NbRu₅ (Cmmm) by r²SCAN → calculated band gap E_g 0.00 eV
Nd4InTe3 (I4/mmm) by r²SCAN (remark: 4f levels left out) → calculated band gap E_g 0.00 eV